DFT (PBEsol) predicts that the (11-20) surface plane of palladium(II) selenide (space group R3m) (thickness t = 5.3 Å) has a density of states within about 0.2 eV of the Fermi level of 0.659 states/eV per atom.
r2SCAN meta-GGA gives the (0001) surface of Co2Ni3Cu (space group P-3m1) (18.2 Å film) a density of states within about 0.2 eV of the Fermi level of 0.886 states/eV per atom, a spin polarisation near the Fermi level of -71.93 % and a largest spin moment on one atom of 2.008 μB.
r2SCAN meta-GGA gives Sc4C2F (space group R-3m) a density of states within about 0.2 eV of the Fermi level of 0.603 states/eV per atom, an elastic constant C11 of 218.5 GPa, an elastic constant C12 of 69.37 GPa, an elastic constant C13 of 33.60 GPa, an elastic constant C33 of 160.2 GPa and an elastic constant C44 of -4.02 GPa.
DFT-LDA predicts that NbPd4 (space group I4/m) has a density of states within about 0.2 eV of the Fermi level of 0.795 states/eV per atom.
rev-vdW-DF2 gives the (001) surface plane of PtTa (space group Pmma) (thickness t = 14.9 Å) a density of states within about 0.2 eV of the Fermi level of 0.839 states/eV per atom.
r2SCAN+SOC predicts that the (110) surface plane of Al4GaPt (space group I41/amd) (thickness t = 6.3 Å) has a density of states within about 0.2 eV of the Fermi level of 0.376 states/eV per atom.
rev-vdW-DF2 gives La3CSb (space group P63/mmc) a density of states within about 0.2 eV of the Fermi level of 1.028 states/eV per atom.
HSE06 hybrid DFT predicts that the (100) surface plane of FeYGe (space group I4/mmm) (thickness t = 4.0 Å) has a density of states within about 0.2 eV of the Fermi level of 0.365 states/eV per atom, a spin polarisation near the Fermi level of 61.31 % and a largest spin moment on one atom of 2.880 μB.
HSE06 hybrid DFT predicts that the (100) surface of BaZn3Ga (space group I4mm) (6.7 Å film) (remark: doubtful) has a density of states within about 0.2 eV of the Fermi level of 0.531 states/eV per atom.
optB88-vdW gives a (010)-oriented slab of AuHfN (slab thickness of about 10 Å, indexed in the ordered cell, Au atoms nearest the surface replaced with Hg) a density of states within about 0.2 eV of the Fermi level of 0.212 states/eV per atom.
DFT-LDA gives the (10-11) surface plane of Rh6Nb7 (space group R-3m) (thickness t = 4.4 Å) a density of states within about 0.2 eV of the Fermi level of 1.459 states/eV per atom.
DFT (PBEsol) gives the (010) surface plane of SnNiAuIn (space group C2/m) (thickness t = 10.3 Å) a density of states within about 0.2 eV of the Fermi level of 0.526 states/eV per atom.
r2SCAN+SOC gives Zr4Zn3Al (space group P4/mmm) a density of states within about 0.2 eV of the Fermi level of 0.627 states/eV per atom.
r2SCAN meta-GGA gives the (100) surface plane of Ir3MoTi4 (space group I4/mmm) (thickness t = 4.4 Å) a density of states within about 0.2 eV of the Fermi level of 0.686 states/eV per atom.
r2SCAN meta-GGA gives InTi3 (space group Fm-3m) a density of states within about 0.2 eV of the Fermi level of 0.845 states/eV per atom, a mean Fermi velocity of 2.597 10⁵ m/s, a spin polarisation near the Fermi level of -30.65 % and a largest spin moment on one atom of 1.387 μB.
optPBE-vdW predicts that the (10-10) surface plane of CuZr6Te2 (space group P-62m) (thickness t = 19.7 Å) has a density of states within about 0.2 eV of the Fermi level of 1.008 states/eV per atom.
MVS gives ZnAuCaSr (space group Amm2) a density of states within about 0.2 eV of the Fermi level of 0.637 states/eV per atom and a mean Fermi velocity of 4.523 10⁵ m/s.
DFT (PBEsol) predicts that the (10-10) surface of hcp Ba (space group P63/mmc) (11.3 Å film) has a density of states within about 0.2 eV of the Fermi level of 1.719 states/eV per atom.
DFT (PBEsol) gives PdRhScMg (space group F-43m) a density of states within about 0.2 eV of the Fermi level of 0.504 states/eV per atom, a mean Fermi velocity of 4.080 10⁵ m/s, a shear modulus (Hill average) of 38.68 GPa, a Young's modulus (Hill average) of 105.5 GPa, an elastic constant C11 of 153.7 GPa and an elastic constant C12 of 116.5 GPa.
optPBE-vdW predicts that the (001) surface plane of SnPd5Mg6 (space group Immm) (thickness t = 13.3 Å) (remark: doubtful) has a density of states within about 0.2 eV of the Fermi level of 0.355 states/eV per atom.
HSE06 hybrid DFT gives the (110) surface plane of AgPd5 (space group P4/mmm) (thickness t = 11.7 Å) (remark: doubtful) a density of states within about 0.2 eV of the Fermi level of 0.842 states/eV per atom.
r2SCAN meta-GGA predicts that Al2GaCuRh2Hf3 (space group Amm2) has a density of states within about 0.2 eV of the Fermi level of 0.233 states/eV per atom.
HSE06 hybrid DFT predicts that the (110) surface plane of ZnCo4 (space group I4/m) (thickness t = 11.8 Å) (remark: doubtful: the run may have ended in a false, metastable or unconverged electronic or spin state) has a density of states within about 0.2 eV of the Fermi level of 0.194 states/eV per atom, a spin polarisation near the Fermi level of 6.97 % and a largest spin moment on one atom of 2.150 μB.
HSE06 hybrid DFT predicts that the (001) surface plane of Al6AuPd5 (space group P2/m) (thickness t = 13.0 Å) has a density of states within about 0.2 eV of the Fermi level of 0.261 states/eV per atom.
DFT (PBEsol) predicts that the (11-20) surface plane of Si4C3Sn (space group R3m) (thickness t = 5.0 Å) has a density of states within about 0.2 eV of the Fermi level of 0.225 states/eV per atom.
r2SCAN meta-GGA gives Ni3Rh2 (space group Immm) a density of states within about 0.2 eV of the Fermi level of 0.964 states/eV per atom, a spin polarisation near the Fermi level of -62.56 % and a largest spin moment on one atom of 0.955 μB.
DFT (PBEsol) gives a (010) film of ScAsTe (about 8 Å thick (on the ordered crystal's own axes), with Sb for the outermost As) a density of states within about 0.2 eV of the Fermi level of 0.722 states/eV per atom.
DFT (PBEsol) predicts that the (100) surface plane of PtPdGe (space group I-4m2) (thickness t = 7.9 Å) has a density of states within about 0.2 eV of the Fermi level of 0.608 states/eV per atom.
r2SCAN+SOC predicts that the (100) surface plane of Pt2La2Ca (space group P4/mbm) (thickness t = 4.0 Å) has a density of states within about 0.2 eV of the Fermi level of 1.033 states/eV per atom.
HISS gives the (010) surface plane of Mo2TiZrC4 (space group C2/m) (thickness t = 7.7 Å) a density of states within about 0.2 eV of the Fermi level of 0.316 states/eV per atom.
DFT (PBEsol) predicts that the (11-20) surface plane of NbCaO3 (space group R3c) (thickness t = 5.6 Å) has a density of states within about 0.2 eV of the Fermi level of 0.545 states/eV per atom.
DFT-LDA predicts that TaZrHfS6 (space group Cm) has a density of states within about 0.2 eV of the Fermi level of 0.331 states/eV per atom.